Simulation summary

LaNi2Zn5 (Immm), (010) surface, 10.8 Å film by PBEsol => surface energy per unit area 1.30 J m⁻²
monoclinic Mg$_{2}$IrZn$_{2}$ (C2/c, no. 15), (0 0 1) surface, 9.9 Å thick by r²SCAN => mean distance to the closest neighbouring atom 2.595 Å, separation of the film's two opposite outermost atomic planes 8.694 Å, minimum nearest-neighbour distance 2.462 Å
trigonal TaW$_{3}$MoN$_{5}$ (P3m1, no. 156), neutral O$_\text{i}$, 40-atom supercell by PBEsol => DOS within ~0.4 eV of E$_{F}$ 0.432 states/eV per atom
trigonal Cs$_{2}$SiH$_{6}$ (P$\bar{3}$m1, no. 164), (11$\bar{2}$0) surface, 8.6 Å thick by EV93 => calculated bandgap 1.66 eV
D022 VAl$_{3}$ (I4/mmm, no. 139), Mn$_\text{Al}$ (site 1 of 2), 6.67% Mn substitution by r²SCAN => DOS within ~0.4 eV of E$_{F}$ 0.352 states/eV per atom, spin polarisation of the electronic states near the Fermi level -24.95 %, M$_{tot}$ per cell 6.002 μB, largest local magnetic moment (spin contribution) 3.672 μB
ScPt2Zn2Ga2 (R-3m), neutral Ga-on-Pt antisite, 28-atom cell, from the pure elements by r2SCAN+D3(BJ)-ATM+SOC (remark: doubtful: it includes the strain energy of another functional's geometry) => ΔE$_{f}$ 1.30 eV
Ca3In4Ge2 (P31m), neutral In vacancy (9-fold site), 27-atom cell, from the pure elements by r²SCAN (remark: doubtful) => ΔE$_{f}$ 0.37 eV
trigonal TiMo$_{2}$SiC$_{4}$ (P3m1, no. 156) by PET-OMAD-S (machine-learned potential) (remark: doubtful: it relaxed to a cell whose proportions differ from the given one's by over 8%) => elastic modulus C$_{44}$ 38.07 GPa, Poisson's ratio from the Hill-averaged bulk and shear moduli 0.371, aggregate compressional wave velocity V$_{P}$ 7.234 km s⁻¹, speed of sound (shear waves, polycrystal) 3.276 km s⁻¹, Debye temperature derived from elastic moduli 479.6 K
SbAsTe3 (Pnma) by PET-OMAD-S+D3(BJ) (machine-learned potential) => VRH shear modulus G 15.03 GPa, VRH-averaged elastic modulus E 39.46 GPa, Poisson's ratio from the Hill-averaged bulk and shear moduli 0.313
tetragonal Ir$_{3}$Ge (I4/mcm, no. 140) by r²SCAN => cell length a 5.282 Å, lattice parameter c 8.183 Å, ρ$_{calc}$ 18.89 g/cm³, mean distance to the closest neighbouring atom 2.519 Å, minimum nearest-neighbour distance 2.478 Å
trigonal Rb$_{2}$Sb$_{2}$Al$_{2}$O$_{7}$ (P$\bar{3}$m1, no. 164), F$_\text{O}$ (5-fold site), sublattice concentration 1/14 by r²SCAN => substitution energy E$_{sub}$ 0.03 eV
NiF$_{3}$, (11$\bar{2}$0)-oriented film, thickness ≈ 10 Å, H substituted for the outermost F by HSE03 => largest local magnetic moment (spin contribution) 1.072 μB
tetragonal Ca$_{2}$AsH (P4/nmm, no. 129), (1 0 0) surface, 8.7 Å thick by HSE06 => ionization energy 3.28 eV
monoclinic Na$_{5}$HCl$_{4}$ (C2/m, no. 12) by r²SCAN => formation enthalpy -1.71 eV atom⁻¹
trigonal Mo$_{2}$STe$_{3}$ (P3m1, no. 156), P$_\text{S}$ (site 2 of 2), sublattice concentration 1/6 by r2SCAN+rVV10 => cell length a 3.453 Å, lattice parameter c 27.28 Å, mean dopant-site bond length (CN = 3) 2.432 Å, relative change in mean atomic volume -0.099 %
CaGe2O5 (P-1), As substituting for Ge (site 3 of 3), 1 in 8 by mBEEF (remark: doubtful: it includes the strain energy of another functional's geometry) => substitution energy E$_{sub}$ 3.04 eV